Simulation summary

MS0 predicts that Cr6CoRh (Pm-3) (1 + 1 superlattice) has a magnetic moment of 0.68 μB/atom.

PBEsol predicts that Tm2PdPtSb2 (P-4m2) (1 + 1 superlattice) has a volume per atom of 23.1 A^3/atom.

HSE06 gives Cs2Au2TeSe (C2/m) (2 + 2 superlattice) an average distance from Te to its 2 nearest neighbors of 2.592 Å and an average distance from Se to its 2 nearest neighbors of 2.434 Å.

HSE06 predicts that GaGd3O (Pm-3m, #221) (remark: doubtful: it includes the strain energy of another functional's geometry) has a formation energy per atom of -1.37 eV atom⁻¹.

TPSS predicts that ordered LuTa0.5Nb0.5O4 (P-1, #2) (periodic 2/2 multilayer) (remark: doubtful: it includes the strain energy of another functional's geometry) has a formation energy per atom of -3.24 eV atom⁻¹.

PET-OMat-S (machine-learned potential) predicts that Hg4Mg2S4TeSe (Cm, #8) has a Voigt–Reuss–Hill shear modulus of 14.72 GPa, a VRH-averaged elastic modulus E of 39.85 GPa, a highest Gamma-point phonon wavenumber of the calculated cell of 330.5 1/cm, a ν (Hill average) of 0.354, a longitudinal sound velocity vl (polycrystalline) of 3.322 km/s and an isotropic aggregate VS of 1.580 km/s.

MACE-MPA-0 (machine-learned potential) predicts that GaZnRu2Cr (Pmmn, #59) (periodic 2/2 multilayer) has a Voigt–Reuss–Hill shear modulus of 73.46 GPa, a VRH-averaged elastic modulus E of 194.3 GPa, a ν (Hill average) of 0.323, a longitudinal sound velocity vl (polycrystalline) of 5.452 km/s, an isotropic aggregate VS of 2.789 km/s and a θD from the mean sound velocity of 388.9 K.

PBEsol gives AlScTe3 (Imm2, #44) (periodic 1/1 multilayer) a me* of 1.14 m₀.